{"formula": "a (100) superlattice of rutile TiO2 and SiO2", "case": "1 and 3 cation planes in turn, stress-free, space group P2/m", "xc": "r2SCAN+rVV10", "remark": "not checked against measurements", "share of O in the valence band edge": 0.99, "share of Ti in the conduction band edge": 0.81, "share of O in the conduction band edge": 0.14, "share of Si in the conduction band edge": 0.05}
{"formula": "cubic AlP", "case": "substitutional B impurity at the Al site (BAl), neutral charge state", "xc": "r2SCAN + T-matrix and Boltzmann transport", "remark": "this method missed its lab check", "lattice thermal conductivity at 300 K (1e17 defects/cm³) [W/(m K)]": 106, "lattice thermal conductivity at 300 K (1e18 defects/cm³) [W/(m K)]": 105, "lattice thermal conductivity at 300 K (1e19 defects/cm³) [W/(m K)]": 98.4, "lattice thermal conductivity at 300 K (1e20 defects/cm³) [W/(m K)]": 70.2, "lattice thermal conductivity at 300 K (1e21 defects/cm³) [W/(m K)]": 33.7}
{"formula": "NTi", "sg": "Fm-3m", "case": "vacancy-mediated migration of Pt, on the N sublattice, in a pair with one N vacancy", "xc": "r2SCAN meta-GGA", "remark": "this method missed its lab check", "activation energy of diffusion at a fixed vacancy concentration [eV]": 3.45}
{"formula": "MoN", "sg": "Pnma", "case": "Ag on Mo's site", "xc": "r2SCAN meta-GGA", "remark": "not checked against measurements; the perfect host can distort, which makes this less sure", "solution energy (against bulk Ag and bulk Mo) [eV]": 3.74}
{"formula": "bare amorphous Al2O3 substrate", "case": "bis(ethylcyclopentadienyl)ruthenium adsorbed on a full inhibitor layer of (dimethylamino)trimethylsilane (bound by SiMe3(NMe2) → SiC4H12N* + CH3*; 0.9 per nm²), at a gas pressure of 10 Pa, in a 1.11 nm² simulation cell", "xc": "transition-state theory on r2SCAN+rVV10", "remark": "not checked against measurements; one patch of a glass that a learned potential made; with estimated vibrations", "log10 of the equilibrium fractional coverage by the intact molecule, ignoring reactions (250 °C)": -3.4}
{"formula": "amorphous indium zinc oxide with an atomic In:Zn ratio of 1:2", "case": "Zn atom (bonded to 4 O; 2.79 Å from the defect) at interstitial H (charge +1; as a hydroxyl; nearest metals Zn at 2.5 Å, Zn at 2.6 Å, In at 2.6 Å, In at 2.6 Å and Zn at 2.8 Å)", "xc": "r2SCAN meta-GGA", "remark": "such values missed their lab check; a learned potential made the glass", "quadrupole coupling C_Q of ⁶⁷Zn [MHz]": -11.3, "field-gradient asymmetry η": 0.73}
{"formula": "polar orthorhombic (Pca21) ZrO2 with Ce on 6.25% of the cation sites, with the dopants filling adjacent cation planes in turn, normal to the polar phase's b axis", "case": "stress-free, Zr30Ce2O64 cell, single domain, axis 1 the long one and 3 along the polarization as counted from fluorite", "xc": "r2SCAN meta-GGA", "remark": "not checked against measurements", "elastic constant C11 [GPa]": 342, "elastic constant C22 [GPa]": 379, "elastic constant C33 [GPa]": 370, "elastic constant C23 [GPa]": 126, "elastic constant C13 [GPa]": 103, "elastic constant C12 [GPa]": 135}
{"formula": "reaction Mo(CH3NCH2)(N(CH3)2)3* → Mo(N(CH3)2)3* + CH3NCH2* on Mo(321)", "xc": "harmonic transition-state theory on rev-vdW-DF2", "remark": "this method missed its lab check on barriers", "log10 of the forward rate constant in s⁻¹ (200 °C)": 9.8, "log10 of the forward rate constant in s⁻¹ (300 °C)": 10.2, "log10 of the forward rate constant in s⁻¹ (400 °C)": 10.4, "log10 of the backward rate constant in s⁻¹ (300 °C, per site at unit coverages)": -5.9}
{"formula": "alpha-quartz O2Si", "sg": "P3221", "case": "Sn–vacancy defect pair (SnSi–VO), total spin moment of 0 μB in the +2 charge state and 1 μB in the +1 charge state", "xc": "HSE06 hybrid DFT", "remark": "it has rearranged away from the named sites; one charge is never the lowest (negative U); an unsure charge correction; other motions may carry the capture; one vibration describes it poorly; such barriers missed their lab check, and real ones can be far lower", "Marcus capture barrier (electron capture at charge +2) [eV]": 1.09}
{"formula": "clean Ir(111)", "case": "C atom (in C4H13NSi2; bonded to 3 H and Si; one of 4 alike) of reacted SiMe3(NHSiMe3) (split into C4H13NSi2 (on Ir) and 2 × CH3 (on Ir)), adsorbed at a surface density of 0.98 × 10¹⁴ per cm²", "xc": "r2SCAN+rVV10", "remark": "other products may be lower", "bond length C-H [Å]": 1.09, "bond length C-Si [Å]": 1.90, "height above the adsorbate-free surface's top heavy atom [Å]": 4.1}
{"formula": "Mo/Si(100)-p(2×2) (single adatom, clean surface with buckled dimers)", "case": "unreacted adsorbed state", "xc": "r2SCAN+rVV10", "remark": "this method missed its lab check", "binding energy against the free atom (positive if bound) [eV]": 4.10}
{"formula": "layered hexagonal (held flat) Al0.83Sc0.17N with In on 16.7% of the cation sites", "case": "stress-free, one quasi-random Al32Sc8In8N48 cell", "xc": "DFT (PBEsol)", "remark": "not checked against measurements", "energy relative to the wurtzite phase [meV per formula unit]": 183.1}
{"formula": "O-site Cl dopant in amorphous InGaZnO (In/Ga/Zn = 5/1/6)", "case": "oxygen position formerly bound to one gallium (1.84 Å) and two indium atoms (2.06, 2.16 Å)", "xc": "DD-PBE0", "remark": "a learned potential made the glass; not checked against measurements; one site in one model", "reaction energy of filling the O vacancy (negative if favourable) (from ½Cl2, charge 0 when empty and +1 when filled, Fermi level at the conduction band minimum) [eV]": -0.44, "reaction energy of filling the O vacancy (negative if favourable) (from ½Cl2, charge +2 when empty and +1 when filled, Fermi level at the conduction band minimum) [eV]": -1.82}
{"formula": "V_O–N complex near the a-Al2O3/a-In3GaZn2O8 interface", "case": "depth in a-In3GaZn2O8 = 6.7 Å, relative to interface 2", "xc": "HSE06 hybrid DFT", "remark": "one site in one model; a metastable level; the glass itself may hold the carrier; includes a wider rearrangement of the stack; an unsure charge correction; this method missed its lab check", "transition level above valence band of amorphous In3GaZn2O8 (+4/+3) [eV]": 1.93}
{"formula": "IrPSr", "sg": "P213", "case": "r2SCAN-optimized geometry", "xc": "DFT (PBEsol)", "mean Fermi velocity [×10⁵ m/s]": 4.82}
{"formula": "Y–Lu pair (neutral atoms, isolated)", "case": "CM-frame energies, classical scattering off the repulsive wall of the lowest electronic state found", "xc": "scalar-relativistic CCSD(T)", "remark": "not checked against measurements", "momentum-transfer cross section (at 100 eV) [Å²]": 5.01, "momentum-transfer cross section (at 300 eV) [Å²]": 3.20, "momentum-transfer cross section (at 1000 eV) [Å²]": 1.81}